First-principles data

When MoHfEuKO6 in No. 216 is calculated with LAK (remark: doubtful: it includes the strain energy of another functional's geometry), the formation enthalpy is -3.0 eV per atom.
We ran PBE+D3(BJ) on InCu in No. 166 (remark: doubtful: it includes the strain energy of another functional's geometry) and found that its formation enthalpy is 0.2 eV per atom.
When LaYRh6Sn4 in P6/mmm is calculated with DFT (PBE), the formation enthalpy is -0.6 eV per atom.
When Sb2Te3 in No. 166 is calculated with SevenNet-0+D3(BJ) (machine-learned potential), the formation enthalpy is -0.1 eV per atom. As measured, it has a formation enthalpy of -56.5 kJ/mol (rhombohedral, 298 K).
We ran MACE-MPA-0 (machine-learned potential) on SnAg2Au in No. 187 and found that its formation enthalpy is 0.0 eV per atom.
When SnSi3C2Ge2 in No. 25 is calculated with r2SCAN meta-GGA (remark: doubtful: it includes the strain energy of another functional's geometry), the formation enthalpy is 0.4 eV per atom.
When CoCuSi2 in Pmn21 is calculated with r2SCAN meta-GGA (remark: doubtful: it includes the strain energy of another functional's geometry), the formation enthalpy is -0.1 eV per atom.
We ran PET-OMat-S (machine-learned potential) on SiSn in No. 38 and found that its formation enthalpy is 0.3 eV per atom.
When ScB3N4 in No. 12 is calculated with PET-OMAD-S (machine-learned potential) (remark: doubtful: it includes the strain energy of another functional's geometry), the formation enthalpy is -1.0 eV per atom.
When stishovite (SiO2) in No. 136 is calculated with r2SCAN meta-GGA (remark: doubtful: it includes the strain energy of another functional's geometry), the formation enthalpy is -2.9 eV per atom. As measured, it has a formation enthalpy of -874.4 kJ/mol (stishovite, 298 K).
We ran SevenNet-l3i5 (machine-learned potential) on Ga6N5P in No. 187 (remark: doubtful: it includes the strain energy of another functional's geometry) and found that its formation enthalpy is 0.3 eV per atom.
We ran PET-OMat-S (machine-learned potential) on Nb3W in No. 123 and found that its formation enthalpy is 0.0 eV per atom.
We ran PET-MAD-S 1.6+D3(BJ) (machine-learned potential) on gamma-CuCl and found that its formation enthalpy is -0.5 eV per atom. When CuCl (F-43m) is measured, the formation enthalpy is -137 kJ/mol, or -0.71 eV/atom (298 K).
We ran PET-OMat-S (machine-learned potential) on CGeSi in No. 74 and found that its formation enthalpy is 0.7 eV per atom.
When NaSH in P21/m is calculated with TPSS (remark: doubtful: it includes the strain energy of another functional's geometry), the formation enthalpy is -0.7 eV per atom. As measured, NaSH (R-3m) has a formation enthalpy of -238.9 kJ/mol (298.15 K).
When NiCoVSi3 in No. 160 is calculated with DFT-LDA (remark: doubtful: it includes the strain energy of another functional's geometry), the formation enthalpy is -0.5 eV per atom.
We ran DFT (PBE) on Ti4PtAl7 in Pmmm and found that its formation enthalpy is -0.5 eV per atom.
When PbSiN2 in No. 187 is calculated with optB88-vdW (remark: doubtful: it includes the strain energy of another functional's geometry), the formation enthalpy is 1.0 eV per atom.
When Hg6S3Se2Te in No. 156 is calculated with PET-MAD-S 1.6 (machine-learned potential), the formation enthalpy is -0.2 eV per atom.
We ran DFT (PBEsol) on HfTiS4 in P-4m2 and found that its formation enthalpy is -1.2 eV per atom.
We ran PET-MAD-S 1.6 (machine-learned potential) on AsGaSe2Te in R3m (remark: doubtful: it includes the strain energy of another functional's geometry) and found that its formation enthalpy is -0.2 eV per atom.
When ZnPtTi2 in No. 123 is calculated with SCAN (remark: doubtful: it includes the strain energy of another functional's geometry), the formation enthalpy is -0.7 eV per atom.
When Ga2AlSbAs2 in No. 156 is calculated with r2SCAN meta-GGA (remark: doubtful: it includes the strain energy of another functional's geometry), the formation enthalpy is -0.4 eV per atom.
When Ti3NbGe4 in No. 47 is calculated with DFT (PBEsol), the formation enthalpy is -0.5 eV per atom.
When Ru4Ge3C in No. 146 is calculated with PBE+rVV10L (remark: doubtful: it includes the strain energy of another functional's geometry), the formation enthalpy is 0.0 eV per atom.
We ran MACE-MPA-0 (machine-learned potential) on As2O2Te in R3m (remark: doubtful: it includes the strain energy of another functional's geometry) and found that its formation enthalpy is -0.3 eV per atom.
We ran PET-OMat-S (machine-learned potential) on K5Cl3Br2 in No. 71 and found that its formation enthalpy is -2.0 eV per atom.
We ran DFT (PBEsol) on MgZnSi2O6 in R3 and found that its formation enthalpy is -2.6 eV per atom.
We ran DFT-LDA on AgKH2O2 in No. 28 (remark: doubtful: it includes the strain energy of another functional's geometry) and found that its formation enthalpy is -1.1 eV per atom.
We ran MACE-MPA-0 (machine-learned potential) on PdRhFe2 in No. 123 (remark: not the ground state) and found that its formation enthalpy is 0.0 eV per atom.
We ran DFT (PBE) on BePbS2 in No. 140 and found that its formation enthalpy is -0.6 eV per atom.
When VNbSe5 in No. 31 is calculated with r2SCAN meta-GGA, the formation enthalpy is -0.6 eV per atom.